{"compound": "Ag2MoBr6", "space_group": "R-3", "method": "rVV10", "elastic constant C13 [GPa]": 14.22, "elastic constant C33 [GPa]": 30.99, "elastic constant C44 [GPa]": 8.91, "maximum atom-resolved spin moment [μ_B]": 1.779, "ν_VRH": 0.329}
{"compound": "Zn2PdBa", "space_group": "R3m", "method": "PBEsol", "elastic constant C13 [GPa]": 21.36, "elastic constant C33 [GPa]": 73.96, "elastic constant C44 [GPa]": 9.44, "ν_VRH": 0.341, "longitudinal sound velocity vl (polycrystalline) [km/s]": 3.403, "polycrystalline transverse sound velocity [km/s]": 1.673}
{"compound": "Zn3HgCdTe5", "space_group": "R3m", "method": "PBEsol", "elastic constant C13 [GPa]": 29.49, "elastic constant C33 [GPa]": 85.05, "elastic constant C44 [GPa]": 16.27, "ν_VRH": 0.320, "longitudinal sound velocity vl (polycrystalline) [km/s]": 3.363, "polycrystalline transverse sound velocity [km/s]": 1.730}
{"compound": "MgSnSb2", "space_group": "I-42d", "method": "PBEsol", "elastic constant C13 [GPa]": 32.43, "elastic constant C33 [GPa]": 52.75, "elastic constant C44 [GPa]": 21.87, "ν_VRH": 0.322, "longitudinal sound velocity vl (polycrystalline) [km/s]": 3.592, "polycrystalline transverse sound velocity [km/s]": 1.840}
{"compound": "LiLuTe2", "space_group": "P-3m1", "method": "PBEsol", "elastic constant C13 [GPa]": 15.11, "elastic constant C33 [GPa]": 63.91, "elastic constant C44 [GPa]": 25.06, "ν_VRH": 0.210, "longitudinal sound velocity vl (polycrystalline) [km/s]": 3.208, "polycrystalline transverse sound velocity [km/s]": 1.944}
{"compound": "Co5MnTi4", "space_group": "P4/mmm", "method": "PBEsol", "elastic constant C13 [GPa]": 131.6, "elastic constant C33 [GPa]": 285.3, "elastic constant C44 [GPa]": 80.49, "maximum atom-resolved spin moment [μ_B]": 3.181, "ν_VRH": 0.317, "longitudinal sound velocity vl (polycrystalline) [km/s]": 6.315}
{"compound": "Pt2YCa", "space_group": "P4/mmm", "method": "PBEsol", "elastic constant C13 [GPa]": 65.94, "elastic constant C33 [GPa]": 132.2, "elastic constant C44 [GPa]": 40.02, "ν_VRH": 0.315, "longitudinal sound velocity vl (polycrystalline) [km/s]": 3.677, "polycrystalline transverse sound velocity [km/s]": 1.911}
{"compound": "Zn7S2Te5", "space_group": "R3m", "method": "PBEsol", "elastic constant C13 [GPa]": 32.71, "elastic constant C33 [GPa]": 104.7, "elastic constant C44 [GPa]": 22.28, "ν_VRH": 0.300}
{"compound": "Al4Ga2P3Sb3", "space_group": "P-4m2", "method": "PBEsol", "elastic constant C13 [GPa]": 49.27, "elastic constant C33 [GPa]": 101.0, "elastic constant C44 [GPa]": 45.46, "ν_VRH": 0.267, "HV (empirical estimate) [GPa]": 5.549}
{"compound": "Hg3Eu", "space_group": "P63/mmc", "method": "r2SCAN", "remark": "not the ground state", "elastic constant C13 [GPa]": 33.31, "elastic constant C33 [GPa]": 71.98, "elastic constant C44 [GPa]": 12.76, "maximum atom-resolved spin moment [μ_B]": 6.946, "ν_VRH": 0.387, "longitudinal sound velocity vl (polycrystalline) [km/s]": 2.163}
{"compound": "CuAgBa2", "space_group": "R3m", "method": "PBEsol", "elastic constant C13 [GPa]": 8.79, "elastic constant C33 [GPa]": 21.82, "elastic constant C44 [GPa]": 5.07, "ν_VRH": 0.303, "longitudinal sound velocity vl (polycrystalline) [km/s]": 2.394, "polycrystalline transverse sound velocity [km/s]": 1.273}
{"compound": "Ga4Al3P3As4", "space_group": "R3m", "method": "PBEsol", "elastic constant C13 [GPa]": 38.17, "elastic constant C33 [GPa]": 153.8, "elastic constant C44 [GPa]": 39.44, "ν_VRH": 0.255, "HV (empirical estimate) [GPa]": 6.766}
{"compound": "K2FrF3", "space_group": "P-3m1", "method": "HSE12s", "elastic constant C13 [GPa]": 22.54, "elastic constant C33 [GPa]": 45.47, "elastic constant C44 [GPa]": 17.86, "ν_VRH": 0.290}
{"compound": "NiCoLaP2", "space_group": "I-4m2", "method": "PBEsol", "elastic constant C13 [GPa]": 106.8, "elastic constant C33 [GPa]": 104.9, "elastic constant C44 [GPa]": 72.51, "maximum atom-resolved spin moment [μ_B]": 0.669, "ν_VRH": 0.325, "longitudinal sound velocity vl (polycrystalline) [km/s]": 5.085}
{"compound": "Ni8Au", "space_group": "I4/mmm", "method": "PBEsol", "elastic constant C13 [GPa]": 184.0, "elastic constant C33 [GPa]": 296.1, "elastic constant C44 [GPa]": 127.1, "maximum atom-resolved spin moment [μ_B]": 0.632, "ν_VRH": 0.320}
{"compound": "YPt2Al", "space_group": "R-3m", "method": "PBEsol", "elastic constant C13 [GPa]": 85.04, "elastic constant C33 [GPa]": 123.1, "elastic constant C44 [GPa]": 41.27, "ν_VRH": 0.335, "longitudinal sound velocity vl (polycrystalline) [km/s]": 3.943, "polycrystalline transverse sound velocity [km/s]": 1.964}
{"compound": "Ni8P", "space_group": "I4/mmm", "method": "PBEsol", "elastic constant C13 [GPa]": 200.4, "elastic constant C33 [GPa]": 299.6, "elastic constant C44 [GPa]": 119.8, "maximum atom-resolved spin moment [μ_B]": 0.334, "ν_VRH": 0.347, "longitudinal sound velocity vl (polycrystalline) [km/s]": 6.164}
{"compound": "Al5Mn2Sc", "space_group": "I4/mmm", "method": "PBEsol", "elastic constant C13 [GPa]": 61.59, "elastic constant C33 [GPa]": 194.6, "elastic constant C44 [GPa]": 96.33, "maximum atom-resolved spin moment [μ_B]": 2.177, "ν_VRH": 0.195, "longitudinal sound velocity vl (polycrystalline) [km/s]": 7.540}
{"compound": "Ga5Mn2Ti", "space_group": "I4/mmm", "method": "r2SCAN", "elastic constant C13 [GPa]": 51.57, "elastic constant C33 [GPa]": 189.2, "elastic constant C44 [GPa]": 73.37, "maximum atom-resolved spin moment [μ_B]": 3.203, "ν_VRH": 0.200, "longitudinal sound velocity vl (polycrystalline) [km/s]": 5.180}
{"compound": "HgCaBr2", "space_group": "R-3m", "method": "r2SCAN", "elastic constant C13 [GPa]": 3.61, "elastic constant C33 [GPa]": 9.86, "elastic constant C44 [GPa]": 2.49, "ν_VRH": 0.257, "longitudinal sound velocity vl (polycrystalline) [km/s]": 1.849, "polycrystalline transverse sound velocity [km/s]": 1.058}
{"compound": "InCo2Y2", "space_group": "P4/mbm", "method": "r2SCAN", "remark": "doubtful: it relaxed to a cell whose proportions differ from the given one's by over 8%", "elastic constant C13 [GPa]": 62.44, "elastic constant C33 [GPa]": 104.7, "elastic constant C44 [GPa]": 56.10, "maximum atom-resolved spin moment [μ_B]": 1.552, "ν_VRH": 0.282, "longitudinal sound velocity vl (polycrystalline) [km/s]": 4.308}
{"compound": "TiPtAu", "space_group": "I4mm", "method": "PBEsol", "elastic constant C13 [GPa]": 151.0, "elastic constant C33 [GPa]": 309.2, "elastic constant C44 [GPa]": 86.36, "ν_VRH": 0.364}
{"compound": "SnInAu2", "space_group": "R3m", "method": "PBEsol", "elastic constant C13 [GPa]": 83.12, "elastic constant C33 [GPa]": 94.31, "elastic constant C44 [GPa]": 33.02, "ν_VRH": 0.444}
{"compound": "CaB2SiO6", "space_group": "R-3", "method": "PBEsol", "elastic constant C13 [GPa]": 81.52, "elastic constant C33 [GPa]": 168.7, "elastic constant C44 [GPa]": 51.83, "ν_VRH": 0.272}